## Mg3Hg3Se5S (space group P31m)
LDA results
remark: doubtful: it includes the strain energy of another functional's geometry
energy of mixing from HgMgS2 and HgMgSe2 in the P3m1 structure: 7.121 meV/atom